Relaxed structures from a DFT study of Ag on Zn's site next to Na on Zn's site in ZnO (P63mc)

They can include metastable forms and reference structures, such as a clean host or a free molecule. Learned potentials proposed many of the starting structures, and made any amorphous part.

A periodic cell (AgNaO150Zn148, net moment 2 μB), relaxed in DD-r2SCAN (23.1% exact exchange):
300
Lattice="16.1289 0 0 -8.0644 13.968 0 0 0 15.5288" pbc="T T T"
Zn -1.626 4.681 0
Zn 4.851 4.681 0
Zn -3.226 7.439 0
Zn 6.45 7.439 0
Zn 9.677 7.416 0.005
Zn -4.835 10.16 0.028
Zn -1.611 10.239 0.004
Zn 4.835 10.239 0.004
Zn 8.059 10.16 0.028
Zn -3.187 13.069 0.014
Zn 6.411 13.069 0.014
O -0.168 1.955 1.89
O 3.393 1.955 1.89
O 6.488 1.855 1.959
O 9.677 1.856 1.962
O 12.865 1.855 1.959
O 8.067 4.649 1.965
O 11.286 4.649 1.965
O -1.637 4.689 1.964
O 1.612 4.665 1.958
O 4.861 4.689 1.964
O -3.229 7.44 1.967
O 6.453 7.44 1.967
O 9.677 7.432 1.972
O 0 7.459 1.966
O 3.225 7.459 1.966
O -4.82 10.178 1.98
O -1.613 10.242 1.973
O 1.612 10.245 1.966
O 4.837 10.242 1.973
O 8.045 10.179 1.98
O -6.452 12.768 1.978
O -3.226 13.026 1.97
O 0.001 13.028 1.965
O 3.223 13.028 1.965
O 6.45 13.026 1.97
Na 1.612 0.948 2.591
Zn 4.852 0.948 2.587
Zn 8.076 0.924 2.589
Zn 11.278 0.924 2.589
Zn 14.501 0.948 2.587
Zn -0.015 3.734 2.574
Zn 3.24 3.734 2.574
Zn 6.445 3.716 2.574
Zn 9.677 3.716 2.581
Zn 12.908 3.716 2.574
Zn -1.609 6.527 2.592
Zn 1.612 6.518 2.578
Zn 4.833 6.527 2.592
Zn 8.06 6.504 2.587
Zn 11.293 6.504 2.587
Zn -3.199 9.281 2.608
Zn 0.005 9.314 2.588
Zn 3.22 9.314 2.588
Zn 6.423 9.281 2.608
Zn 9.677 9.286 2.608
Zn -4.77 12.023 2.62
Zn 7.994 12.023 2.62
Zn -1.604 12.103 2.595
Zn 1.612 12.102 2.589
Zn 4.828 12.103 2.595
O 6.453 3.721 4.548
O 12.9 3.721 4.548
O 4.847 0.925 4.561
O 8.068 0.924 4.559
O 11.285 0.924 4.559
O 14.507 0.925 4.561
O -0.006 3.729 4.553
O 3.23 3.729 4.553
O 9.677 3.72 4.553
O -1.614 6.525 4.561
O 1.612 6.523 4.55
O 4.838 6.525 4.561
O 8.063 6.515 4.558
O 11.29 6.515 4.558
O -3.223 9.307 4.573
O 0 9.315 4.558
O 3.225 9.315 4.558
O 6.447 9.307 4.573
O 9.677 9.305 4.574
O -4.836 12.086 4.57
O -1.617 12.104 4.563
O 1.612 12.104 4.558
O 4.841 12.104 4.563
O 8.06 12.086 4.57
O 1.612 0.916 4.77
Zn -0.001 1.863 5.182
Zn 3.225 1.863 5.182
Zn 6.454 1.861 5.168
Zn 9.677 1.861 5.174
Zn 12.899 1.861 5.168
Zn 8.063 4.649 5.167
Zn 11.29 4.649 5.167
Zn -1.616 4.655 5.162
Zn 1.612 4.651 5.155
Zn 4.84 4.655 5.162
Zn -3.228 7.441 5.183
Zn 0.002 7.45 5.171
Zn 3.222 7.45 5.171
Zn 6.452 7.441 5.183
Zn 9.677 7.437 5.18
Zn -4.838 10.228 5.199
Zn -1.611 10.243 5.183
Zn 1.612 10.243 5.177
Zn 4.835 10.243 5.183
Zn 8.062 10.228 5.199
Zn -6.452 13.027 5.209
Zn -3.23 13.041 5.185
Zn -0.001 13.034 5.177
Zn 3.225 13.034 5.177
Zn 6.454 13.041 5.185
O 6.46 1.862 7.14
O 9.677 1.862 7.144
O 12.893 1.862 7.14
O -1.622 4.664 7.135
O 1.612 4.666 7.131
O 4.847 4.664 7.135
O 8.067 4.655 7.139
O 11.287 4.655 7.139
O 9.677 7.446 7.15
O -0.002 7.455 7.141
O 3.226 7.455 7.141
O 1.612 10.244 7.147
O 0 13.034 7.147
O 3.224 13.034 7.147
O -0.023 1.875 7.173
O 3.247 1.875 7.173
O -3.23 7.45 7.151
O 6.455 7.45 7.151
O -4.837 10.237 7.166
O -1.613 10.242 7.152
O 4.837 10.242 7.152
O 8.062 10.237 7.166
O -6.452 13.005 7.192
O -3.227 13.029 7.156
O 6.451 13.029 7.156
Zn 1.612 0.933 7.708
Zn -0.003 3.74 7.744
Zn 3.227 3.74 7.744
Zn 6.451 3.724 7.75
Zn 12.902 3.724 7.75
Zn 4.849 0.931 7.757
Zn 8.067 0.93 7.759
Zn 11.287 0.93 7.759
Zn 14.504 0.931 7.757
Zn 9.677 3.723 7.757
Zn -1.612 6.521 7.755
Zn 1.612 6.523 7.75
Zn 4.836 6.521 7.755
Zn 8.064 6.512 7.762
Zn 11.289 6.512 7.762
Zn -3.22 9.307 7.769
Zn 0.002 9.312 7.764
Zn 3.223 9.312 7.764
Zn 6.445 9.307 7.769
Zn 9.677 9.304 7.77
Zn -4.833 12.099 7.787
Zn -1.61 12.104 7.765
Zn 1.612 12.105 7.765
Zn 4.835 12.104 7.765
Zn 8.058 12.099 7.787
O 1.612 0.936 9.711
O 4.851 0.928 9.729
O 8.067 0.93 9.73
O 11.286 0.93 9.73
O 14.502 0.928 9.729
O -0.004 3.746 9.715
O 3.228 3.746 9.715
O 6.455 3.727 9.721
O 9.677 3.724 9.729
O 12.899 3.727 9.721
O -1.614 6.527 9.725
O 1.612 6.532 9.72
O 4.839 6.527 9.725
O 8.064 6.516 9.733
O 11.289 6.516 9.733
O -3.225 9.312 9.74
O 0 9.316 9.734
O 3.225 9.316 9.734
O 6.449 9.312 9.74
O 9.677 9.305 9.742
O -1.61 12.104 9.737
O 1.612 12.106 9.735
O 4.834 12.104 9.737
O -4.839 12.104 9.765
O 8.063 12.104 9.765
Zn -0.007 1.877 10.294
Zn 3.231 1.877 10.294
Zn 6.458 1.869 10.341
Zn 9.677 1.863 10.346
Zn 12.895 1.869 10.341
Zn -1.62 4.663 10.333
Zn 1.612 4.668 10.327
Zn 4.844 4.663 10.333
Zn 8.064 4.653 10.346
Zn 11.289 4.653 10.346
Zn -3.227 7.446 10.346
Zn 6.451 7.446 10.346
Zn 0 7.452 10.344
Zn 3.225 7.452 10.344
Zn -4.839 10.233 10.349
Zn 8.064 10.233 10.349
Zn -3.216 13.042 10.344
Zn 0.002 13.039 10.349
Zn 3.223 13.039 10.349
Zn 6.441 13.042 10.344
Zn -6.452 13.057 10.34
Zn 9.677 7.44 10.351
Zn -1.611 10.243 10.351
Zn 1.612 10.244 10.35
Zn 4.835 10.243 10.351
O -0.025 1.891 12.266
O 3.249 1.891 12.266
O 6.459 1.867 12.31
O 9.677 1.861 12.317
O 12.894 1.867 12.31
O -1.629 4.67 12.299
O 1.612 4.673 12.293
O 4.854 4.67 12.299
O 8.066 4.654 12.316
O 11.287 4.654 12.316
O 9.677 7.443 12.323
O -3.232 7.452 12.317
O -0.002 7.456 12.314
O 3.226 7.456 12.314
O 6.457 7.452 12.317
O -4.844 10.238 12.327
O -1.615 10.246 12.323
O 1.612 10.246 12.321
O 4.84 10.247 12.323
O 8.069 10.238 12.327
O -3.226 13.037 12.323
O -0.001 13.037 12.321
O 3.226 13.037 12.321
O 6.45 13.037 12.323
O -6.452 13.065 12.346
Zn 4.838 0.946 12.908
Zn 8.064 0.934 12.935
Zn 11.289 0.934 12.935
Zn 14.515 0.946 12.908
Zn 1.612 1.014 12.858
Zn -0.006 3.75 12.904
Zn 3.23 3.75 12.904
Zn 6.449 3.728 12.932
Zn 9.677 3.722 12.934
Zn 12.904 3.728 12.932
Zn -1.613 6.523 12.93
Zn 1.612 6.524 12.934
Zn 4.838 6.523 12.93
Zn 8.061 6.511 12.936
Zn 11.292 6.511 12.936
Zn -3.222 9.307 12.934
Zn 0 9.313 12.937
Zn 3.224 9.313 12.937
Zn 6.446 9.307 12.934
Zn 9.677 9.297 12.939
Zn -4.836 12.104 12.879
Zn -1.609 12.107 12.936
Zn 1.612 12.107 12.934
Zn 4.833 12.107 12.936
Zn 8.06 12.104 12.879
O 1.612 1.195 14.803
O 4.839 0.924 14.874
O 8.062 0.927 14.903
O 11.291 0.927 14.903
O 14.514 0.924 14.874
O 6.449 3.723 14.902
O 9.677 3.719 14.904
O 12.904 3.723 14.902
O -0.019 3.805 14.861
O 3.243 3.805 14.861
O -1.616 6.539 14.897
O 1.612 6.543 14.901
O 4.841 6.539 14.897
O 8.061 6.509 14.907
O 11.292 6.509 14.907
O -3.217 9.303 14.905
O -0.002 9.321 14.907
O 3.226 9.321 14.907
O 6.442 9.303 14.905
O 9.677 9.288 14.913
O -4.775 12.024 14.891
O 7.999 12.024 14.891
O -1.619 12.104 14.91
O 1.612 12.106 14.906
O 4.843 12.104 14.91
Zn 6.447 1.863 15.524
Zn 9.677 1.857 15.523
Zn 12.906 1.863 15.524
Zn -0.049 1.957 15.512
Zn 3.273 1.957 15.512
Zn 8.063 4.644 15.526
Zn 11.29 4.644 15.526
Zn 1.612 4.671 15.514
Zn -0.001 7.455 15.524
Zn 3.226 7.455 15.524
Zn 1.612 10.244 15.525
Zn 0.004 13.038 15.525
Zn 3.22 13.038 15.525
Ag -6.452 13.144 15.472

A periodic cell (AgNaO150Zn148, charge -1, net moment 1 μB), relaxed in DD-r2SCAN (23.1% exact exchange):
300
Lattice="16.1289 0 0 -8.0644 13.968 0 0 0 15.5288" pbc="T T T"
Zn 8.065 4.659 -0.001
Zn 11.288 4.659 -0.001
Zn -3.229 7.45 -0.001
Zn 6.454 7.45 -0.001
Zn 9.677 7.456 0.003
Zn -4.833 10.246 0.006
Zn 8.057 10.246 0.006
Zn 0.012 13.046 -0.001
Zn 3.213 13.046 -0.001
Zn -3.191 13.057 0.002
Zn 6.415 13.057 0.002
Ag -6.452 13.252 0.137
O -0.151 1.932 1.871
O 3.375 1.932 1.871
O 6.489 1.859 1.961
O 9.677 1.863 1.967
O 12.865 1.859 1.961
O -1.63 4.676 1.964
O 1.612 4.654 1.954
O 4.855 4.676 1.964
O 8.067 4.651 1.968
O 11.286 4.651 1.968
O -3.22 7.425 1.969
O 0.003 7.45 1.967
O 3.221 7.45 1.967
O 6.444 7.425 1.969
O 9.677 7.434 1.973
O -4.804 10.162 1.973
O -1.602 10.237 1.971
O 1.612 10.241 1.968
O 4.827 10.237 1.971
O 8.028 10.162 1.973
O -3.206 13.024 1.979
O 0.01 13.033 1.971
O 3.214 13.033 1.971
O 6.431 13.024 1.979
O -6.452 12.697 2.082
Na 1.612 0.904 2.617
Zn 4.847 0.94 2.57
Zn 8.075 0.926 2.588
Zn 11.278 0.926 2.589
Zn 14.506 0.94 2.57
Zn -0.01 3.709 2.559
Zn 3.235 3.709 2.559
Zn 6.446 3.717 2.572
Zn 9.677 3.722 2.583
Zn 12.907 3.717 2.572
Zn -1.604 6.515 2.589
Zn 1.612 6.505 2.575
Zn 4.828 6.515 2.589
Zn 8.062 6.511 2.585
Zn 11.291 6.511 2.585
Zn -3.193 9.274 2.594
Zn 0.007 9.306 2.586
Zn 3.218 9.306 2.586
Zn 6.417 9.274 2.595
Zn 9.677 9.306 2.582
Zn -4.751 12.009 2.622
Zn 7.976 12.009 2.622
Zn -1.595 12.099 2.589
Zn 1.612 12.097 2.591
Zn 4.82 12.099 2.589
O -0.006 3.719 4.543
O 3.23 3.719 4.543
O 6.455 3.722 4.549
O 12.899 3.722 4.549
O 1.612 6.513 4.55
O 4.85 0.926 4.552
O 8.071 0.925 4.56
O 11.282 0.925 4.56
O 14.503 0.926 4.552
O 9.677 3.721 4.556
O -1.61 6.516 4.56
O 4.834 6.516 4.56
O 8.062 6.513 4.558
O 11.291 6.513 4.558
O -3.214 9.296 4.567
O 0.003 9.307 4.558
O 3.221 9.307 4.558
O 6.438 9.296 4.567
O 9.677 9.301 4.56
O -4.816 12.074 4.589
O -1.605 12.097 4.561
O 1.612 12.098 4.562
O 4.829 12.097 4.561
O 8.04 12.074 4.589
O 1.612 0.91 4.791
Zn 1.612 4.64 5.147
Zn -0.005 1.854 5.179
Zn 3.229 1.854 5.179
Zn 6.454 1.86 5.162
Zn 9.677 1.862 5.176
Zn 12.9 1.86 5.162
Zn -1.611 4.647 5.158
Zn 4.836 4.647 5.158
Zn 8.063 4.651 5.169
Zn 11.291 4.651 5.169
Zn -3.224 7.436 5.179
Zn 0.004 7.443 5.17
Zn 3.221 7.443 5.17
Zn 6.448 7.436 5.179
Zn 9.677 7.44 5.173
Zn -4.834 10.214 5.187
Zn -1.609 10.238 5.178
Zn 1.612 10.238 5.178
Zn 4.834 10.238 5.178
Zn 8.059 10.214 5.187
Zn -6.452 13.004 5.177
Zn -3.219 13.039 5.174
Zn 0.002 13.034 5.177
Zn 3.223 13.034 5.177
Zn 6.444 13.039 5.174
O 6.464 1.863 7.135
O 9.677 1.864 7.145
O 12.89 1.863 7.135
O -1.621 4.662 7.131
O 1.612 4.662 7.123
O 4.846 4.662 7.131
O 8.066 4.656 7.141
O 11.287 4.656 7.141
O -3.228 7.445 7.149
O 6.452 7.445 7.149
O 9.677 7.444 7.145
O -0.001 7.451 7.141
O 3.225 7.451 7.141
O -1.61 10.238 7.148
O 1.612 10.241 7.148
O 4.834 10.238 7.148
O -3.217 13.03 7.146
O 0.003 13.034 7.147
O 3.221 13.034 7.147
O 6.442 13.03 7.146
O -0.027 1.873 7.169
O 3.251 1.873 7.169
O -4.835 10.224 7.155
O 8.059 10.224 7.155
O -6.452 12.996 7.17
Zn 1.612 0.921 7.686
Zn -0.002 3.735 7.741
Zn 3.227 3.735 7.741
Zn 4.853 0.926 7.75
Zn 8.067 0.929 7.759
Zn 11.287 0.929 7.759
Zn 14.501 0.926 7.75
Zn 6.451 3.724 7.75
Zn 9.677 3.725 7.761
Zn 12.902 3.724 7.75
Zn -1.612 6.517 7.756
Zn 1.612 6.517 7.751
Zn 4.837 6.517 7.756
Zn 8.065 6.516 7.763
Zn 11.288 6.516 7.763
Zn -3.22 9.305 7.769
Zn 0.001 9.309 7.766
Zn 3.223 9.309 7.766
Zn 6.445 9.305 7.769
Zn 9.677 9.306 7.769
Zn -4.831 12.094 7.759
Zn -1.609 12.101 7.762
Zn 1.612 12.102 7.767
Zn 4.833 12.101 7.762
Zn 8.055 12.094 7.759
O 1.612 0.931 9.689
O 4.857 0.927 9.718
O 8.069 0.931 9.729
O 11.285 0.931 9.729
O 14.496 0.927 9.718
O -0.004 3.747 9.71
O 3.229 3.747 9.71
O 6.456 3.729 9.721
O 9.677 3.727 9.731
O 12.898 3.729 9.721
O -1.615 6.527 9.726
O 1.612 6.53 9.72
O 4.84 6.527 9.726
O 8.066 6.521 9.734
O 11.288 6.521 9.734
O -3.225 9.314 9.737
O 0 9.315 9.735
O 3.225 9.315 9.735
O 6.449 9.314 9.737
O 9.677 9.312 9.738
O -4.833 12.102 9.729
O -1.607 12.103 9.73
O 1.612 12.105 9.736
O 4.831 12.103 9.73
O 8.057 12.102 9.729
Zn -0.006 1.869 10.278
Zn 3.231 1.869 10.278
Zn 6.456 1.867 10.343
Zn 9.677 1.865 10.35
Zn 12.897 1.867 10.343
Zn -1.618 4.661 10.337
Zn 1.612 4.663 10.329
Zn 4.843 4.661 10.337
Zn 8.064 4.658 10.35
Zn 11.29 4.658 10.35
Zn -0.001 7.451 10.348
Zn 3.225 7.451 10.348
Zn -6.452 13.04 10.32
Zn -3.224 13.036 10.341
Zn 6.448 13.036 10.341
Zn -3.228 7.452 10.352
Zn 6.452 7.452 10.352
Zn 9.677 7.453 10.357
Zn -4.84 10.246 10.355
Zn -1.613 10.245 10.356
Zn 1.612 10.244 10.354
Zn 4.838 10.245 10.356
Zn 8.064 10.246 10.355
Zn -0.001 13.039 10.352
Zn 3.225 13.039 10.352
O -0.031 1.888 12.243
O 3.256 1.888 12.243
O 6.463 1.873 12.308
O 9.677 1.868 12.318
O 12.89 1.873 12.308
O -1.627 4.671 12.301
O 1.612 4.669 12.293
O 4.852 4.671 12.301
O 8.067 4.664 12.318
O 11.287 4.664 12.318
O -3.23 7.458 12.319
O -0.001 7.455 12.317
O 3.225 7.455 12.317
O 6.455 7.458 12.319
O 9.677 7.458 12.326
O -1.614 10.248 12.324
O 1.612 10.245 12.323
O 4.838 10.248 12.324
O -4.842 10.251 12.32
O 8.067 10.251 12.32
O -6.452 13.048 12.296
O -3.221 13.041 12.303
O 0 13.04 12.319
O 3.224 13.04 12.319
O 6.445 13.041 12.303
Zn 1.612 0.976 12.809
Zn 4.837 0.939 12.905
Zn 8.063 0.935 12.937
Zn 11.29 0.935 12.937
Zn 14.516 0.939 12.905
Zn -0.004 3.734 12.903
Zn 3.229 3.734 12.903
Zn 6.45 3.731 12.935
Zn 9.677 3.729 12.936
Zn 12.903 3.731 12.935
Zn -1.616 6.525 12.935
Zn 1.612 6.52 12.937
Zn 4.84 6.525 12.935
Zn 8.064 6.525 12.94
Zn 11.289 6.525 12.94
Zn -3.232 9.323 12.944
Zn -0.003 9.315 12.942
Zn 3.227 9.315 12.942
Zn 6.457 9.323 12.944
Zn 9.677 9.325 12.948
Zn -4.844 12.123 12.948
Zn -1.619 12.113 12.943
Zn 1.612 12.109 12.938
Zn 4.843 12.113 12.944
Zn 8.069 12.123 12.948
O 1.612 1.193 14.724
O 4.86 0.936 14.867
O 8.07 0.937 14.905
O 11.283 0.937 14.905
O 14.494 0.936 14.867
O 6.457 3.732 14.904
O 9.677 3.729 14.906
O 12.897 3.732 14.904
O -0.019 3.794 14.86
O 3.244 3.794 14.86
O -1.618 6.534 14.901
O 1.612 6.534 14.903
O 4.842 6.534 14.901
O 8.067 6.52 14.91
O 11.286 6.52 14.91
O -3.215 9.301 14.909
O 0.001 9.315 14.91
O 3.224 9.315 14.91
O 6.44 9.301 14.909
O 9.677 9.316 14.917
O -4.714 12.062 14.887
O -1.581 12.106 14.91
O 1.612 12.105 14.906
O 4.805 12.106 14.91
O 7.939 12.062 14.887
Zn -0.034 1.923 15.483
Zn 3.259 1.923 15.483
Zn 6.45 1.867 15.523
Zn 9.677 1.87 15.526
Zn 12.903 1.867 15.523
Zn -1.623 4.673 15.526
Zn 1.612 4.657 15.507
Zn 4.847 4.673 15.526
Zn -0.002 7.452 15.523
Zn 3.227 7.452 15.523
Zn -1.617 10.248 15.525
Zn 1.612 10.245 15.523
Zn 4.841 10.248 15.525

A periodic cell (AgNaO150Zn148, charge -2), relaxed in DD-r2SCAN (23.1% exact exchange):
300
Lattice="16.1289 0 0 -8.0644 13.968 0 0 0 15.5288" pbc="T T T"
Zn 9.677 1.868 0
Zn -1.621 4.666 0
Zn 4.845 4.666 0
Zn 8.065 4.654 0.002
Zn 11.288 4.654 0.002
Zn -3.228 7.441 0
Zn 6.452 7.441 0
Zn 9.677 7.454 0.001
Zn 0.008 13.047 -0.001
Zn 3.216 13.047 -0.001
Ag -6.452 13.126 0.224
O -0.202 1.987 1.879
O 3.426 1.987 1.879
O 6.5 1.865 1.963
O 9.677 1.868 1.969
O 12.853 1.865 1.963
O -1.649 4.704 1.966
O 1.612 4.669 1.956
O 4.873 4.704 1.966
O 8.07 4.659 1.972
O 11.283 4.659 1.972
O -3.229 7.443 1.97
O 6.453 7.443 1.97
O 9.677 7.45 1.972
O 0.001 7.457 1.968
O 3.223 7.457 1.968
O -4.812 10.195 1.958
O -1.604 10.241 1.965
O 1.612 10.244 1.967
O 4.828 10.241 1.965
O 8.037 10.195 1.958
O -3.194 13.031 1.965
O 0.015 13.037 1.972
O 3.21 13.037 1.972
O 6.418 13.031 1.965
O -6.452 12.874 2.438
Zn 4.851 0.935 2.565
Zn 8.077 0.927 2.589
Zn 11.276 0.927 2.589
Zn 14.502 0.935 2.565
Na 1.612 1.028 2.587
Zn -0.025 3.749 2.562
Zn 3.249 3.749 2.562
Zn 6.447 3.72 2.571
Zn 9.677 3.725 2.586
Zn 12.906 3.72 2.571
Zn -1.614 6.539 2.592
Zn 1.612 6.517 2.576
Zn 4.838 6.539 2.592
Zn 8.066 6.521 2.582
Zn 11.287 6.521 2.582
Zn -3.21 9.301 2.584
Zn 0.002 9.315 2.582
Zn 3.222 9.315 2.582
Zn 6.434 9.301 2.584
Zn 9.677 9.334 2.573
Zn -4.78 12.058 2.614
Zn -1.6 12.104 2.581
Zn 1.612 12.099 2.59
Zn 4.824 12.104 2.581
Zn 8.004 12.058 2.614
O -0.012 3.744 4.546
O 3.236 3.744 4.546
O 4.862 0.933 4.551
O 8.075 0.929 4.563
O 11.278 0.929 4.563
O 14.491 0.933 4.551
O 6.457 3.729 4.551
O 9.677 3.725 4.56
O 12.896 3.729 4.551
O -1.611 6.525 4.563
O 1.612 6.522 4.551
O 4.835 6.525 4.563
O 8.063 6.515 4.557
O 11.291 6.515 4.557
O -3.21 9.292 4.558
O 0.004 9.31 4.556
O 3.22 9.31 4.556
O 6.434 9.292 4.558
O 9.677 9.3 4.554
O -4.763 12.057 4.621
O -1.589 12.1 4.556
O 1.612 12.099 4.562
O 4.813 12.1 4.556
O 7.987 12.057 4.621
O 1.612 0.966 4.799
Zn -6.452 13.021 4.978
Zn -0.019 1.87 5.166
Zn 3.243 1.87 5.166
Zn 6.459 1.867 5.162
Zn 9.677 1.867 5.181
Zn 12.894 1.867 5.162
Zn 1.612 4.646 5.15
Zn -1.618 4.658 5.164
Zn 4.842 4.658 5.164
Zn 8.064 4.655 5.171
Zn 11.289 4.655 5.171
Zn -3.226 7.441 5.177
Zn 0.003 7.449 5.171
Zn 3.221 7.449 5.171
Zn 6.45 7.441 5.177
Zn 9.677 7.445 5.166
Zn -4.832 10.215 5.181
Zn -1.613 10.243 5.167
Zn 1.612 10.24 5.176
Zn 4.837 10.243 5.167
Zn 8.057 10.215 5.181
Zn -3.203 13.047 5.176
Zn 0.006 13.038 5.176
Zn 3.218 13.038 5.176
Zn 6.427 13.047 5.176
O 6.47 1.869 7.135
O 12.884 1.869 7.135
O -1.623 4.665 7.137
O 1.612 4.667 7.128
O 4.847 4.665 7.137
O 8.067 4.657 7.143
O 11.286 4.657 7.143
O -3.226 7.443 7.147
O 6.451 7.443 7.147
O 9.677 7.436 7.138
O 0 7.453 7.144
O 3.224 7.453 7.144
O -1.606 10.238 7.14
O 1.612 10.242 7.149
O 4.83 10.238 7.14
O -6.452 13 7.072
O 0.008 13.037 7.147
O 3.217 13.037 7.147
O -0.037 1.884 7.158
O 3.261 1.884 7.158
O 9.677 1.866 7.151
O -4.832 10.213 7.153
O 8.056 10.213 7.153
O -3.203 13.038 7.151
O 6.427 13.038 7.151
Zn 1.612 0.906 7.614
Zn 4.851 0.934 7.746
Zn 14.502 0.934 7.746
Zn -0.001 3.734 7.745
Zn 3.225 3.734 7.745
Zn -4.85 12.108 7.695
Zn 8.074 12.108 7.695
Zn 8.066 0.93 7.763
Zn 11.287 0.93 7.763
Zn 6.451 3.726 7.755
Zn 9.677 3.727 7.765
Zn 12.903 3.726 7.755
Zn -1.611 6.519 7.761
Zn 1.612 6.518 7.756
Zn 4.836 6.519 7.761
Zn 8.064 6.518 7.763
Zn 11.289 6.518 7.763
Zn -3.217 9.307 7.762
Zn 0.001 9.311 7.767
Zn 3.224 9.311 7.767
Zn 6.441 9.307 7.762
Zn 9.677 9.303 7.753
Zn -1.606 12.099 7.758
Zn 1.612 12.103 7.77
Zn 4.83 12.099 7.758
O 1.612 0.93 9.633
O 4.854 0.934 9.711
O 8.068 0.931 9.732
O 11.285 0.931 9.732
O 14.499 0.934 9.711
O -0.002 3.742 9.713
O 3.226 3.742 9.713
O 6.455 3.728 9.724
O 9.677 3.727 9.735
O 12.898 3.728 9.724
O -1.613 6.523 9.73
O 1.612 6.527 9.725
O 4.838 6.523 9.73
O 8.064 6.518 9.733
O 11.289 6.518 9.733
O -3.216 9.308 9.728
O 0.001 9.313 9.736
O 3.223 9.313 9.736
O 6.44 9.308 9.728
O 9.677 9.3 9.718
O -4.836 12.101 9.68
O -1.601 12.098 9.724
O 1.612 12.105 9.738
O 4.825 12.098 9.724
O 8.06 12.101 9.68
Zn 0.012 1.855 10.278
Zn 3.213 1.855 10.278
Zn 6.45 1.864 10.346
Zn 12.903 1.864 10.346
Zn -1.614 4.655 10.343
Zn 1.612 4.658 10.337
Zn 4.838 4.655 10.343
Zn -4.841 10.25 10.317
Zn 8.066 10.25 10.317
Zn -6.452 13.047 10.281
Zn -3.232 13.033 10.308
Zn 6.456 13.033 10.308
Zn 9.677 1.863 10.353
Zn 8.062 4.657 10.354
Zn 11.291 4.657 10.354
Zn -0.001 7.449 10.353
Zn 3.225 7.449 10.353
Zn -3.227 7.452 10.354
Zn 6.452 7.452 10.354
Zn 9.677 7.452 10.356
Zn -1.614 10.245 10.358
Zn 1.612 10.244 10.358
Zn 4.839 10.245 10.358
Zn -0.004 13.037 10.356
Zn 3.228 13.037 10.356
O -0.017 1.873 12.24
O 3.241 1.873 12.24
O 6.46 1.87 12.309
O 9.677 1.864 12.32
O 12.893 1.87 12.309
O -1.622 4.663 12.305
O 1.612 4.664 12.298
O 4.846 4.663 12.305
O 8.065 4.658 12.321
O 11.288 4.658 12.321
O 9.677 7.446 12.322
O -3.228 7.452 12.318
O 0.001 7.453 12.32
O 3.224 7.453 12.32
O 6.452 7.452 12.318
O -4.844 10.231 12.275
O -1.615 10.247 12.323
O 1.612 10.243 12.325
O 4.839 10.247 12.323
O 8.068 10.231 12.275
O -6.452 13.046 12.251
O -3.215 13.043 12.265
O 0 13.038 12.32
O 3.225 13.038 12.32
O 6.44 13.043 12.265
Zn 1.612 0.941 12.886
Zn 4.826 0.929 12.9
Zn 8.059 0.932 12.94
Zn 11.294 0.932 12.94
Zn 14.527 0.929 12.9
Zn 0.001 3.712 12.913
Zn 3.223 3.712 12.913
Zn 6.446 3.725 12.94
Zn 9.677 3.726 12.939
Zn 12.907 3.725 12.94
Zn -1.614 6.519 12.938
Zn 1.612 6.512 12.943
Zn 4.839 6.519 12.938
Zn 8.062 6.523 12.942
Zn 11.291 6.523 12.942
Zn -3.242 9.326 12.94
Zn -0.006 9.316 12.946
Zn 3.231 9.316 12.946
Zn 6.466 9.326 12.94
Zn 9.677 9.326 12.928
Zn -4.849 12.116 12.906
Zn -1.633 12.117 12.944
Zn 1.612 12.109 12.942
Zn 4.858 12.117 12.944
Zn 8.073 12.116 12.906
O 1.612 1.218 14.773
O -4.641 11.992 14.798
O 7.865 11.992 14.798
O 4.864 0.932 14.859
O 8.072 0.939 14.906
O 11.281 0.939 14.906
O 14.489 0.932 14.859
O 6.459 3.728 14.907
O 9.677 3.727 14.908
O 12.895 3.728 14.907
O -0.025 3.793 14.864
O 3.25 3.793 14.864
O -1.615 6.528 14.902
O 1.612 6.531 14.909
O 4.84 6.528 14.902
O 8.068 6.512 14.911
O 11.286 6.512 14.911
O -3.206 9.278 14.901
O 0.001 9.315 14.912
O 3.224 9.315 14.912
O 6.43 9.278 14.901
O 9.677 9.298 14.897
O -1.573 12.109 14.906
O 1.612 12.107 14.908
O 4.797 12.109 14.906
Zn -0.024 1.896 15.5
Zn 3.249 1.896 15.5
Zn 6.443 1.859 15.525
Zn 12.91 1.859 15.525
Zn 1.612 4.641 15.504
Zn -0.003 7.45 15.522
Zn 3.227 7.45 15.522
Zn -4.834 10.241 15.516
Zn 1.612 10.247 15.522
Zn 8.059 10.241 15.516
Zn -1.627 10.253 15.514
Zn 4.851 10.253 15.514
Zn -3.224 13.046 15.515
Zn 6.449 13.046 15.515
